O'3-NaNiO₂ (C2/m), start: r²SCAN by DFT (r2SCAN) → band gap of the r2SCAN run from which G0W0 starts 0.49 eV
Mg4VO5 (I4/m), start: r²SCAN by DFT (r2SCAN) → band gap of the r2SCAN run from which G0W0 starts 2.04 eV
orthorhombic CrVO₄, start: r²SCAN by DFT (r2SCAN) → band gap of the r2SCAN run from which G0W0 starts 2.03 eV
SrV₂O₅ (Pmmn), start: r²SCAN by DFT (r2SCAN) → band gap of the r2SCAN run from which G0W0 starts 1.18 eV
wolframite-type FeWO₄, start: r²SCAN by DFT (r2SCAN) → band gap of the r2SCAN run from which G0W0 starts 0.53 eV
NaCaMnO₄ (Cmcm), start: r²SCAN by DFT (r2SCAN) → band gap of the r2SCAN run from which G0W0 starts 1.92 eV
MnV₂O₅ (Cmcm), start: r²SCAN by DFT (r2SCAN) → band gap of the r2SCAN run from which G0W0 starts 1.53 eV
In₂V₂O₇ (C2/m), start: r²SCAN by DFT (r2SCAN) → band gap of the r2SCAN run from which G0W0 starts 0.31 eV